r2SCAN ΔSCF on r2SCAN+rVV10 geometries predicts that a surface Al atom (bonded to 5 O, and to N of the adsorbate; 1.9 Å below the adsorbate-free surface's top heavy atom) beside intact adsorbed imidazole on amorphous Al2O3 with 7.2 OH per nm² (coverage 0.90 per nm²) (remark: one small patch, and a learned potential made the glass; the surface is metastable, as it has a lower form) has an Al 2p3/2 chemical shift referenced to the substrate's own Al 2p3/2 line of 0.46 eV, an Al 2p3/2 initial-state shift vs. the substrate line of 0.39 eV and a final-state relaxation term in BE(Al 2p3/2) − BE(substrate Al 2p3/2) of 0.07 eV.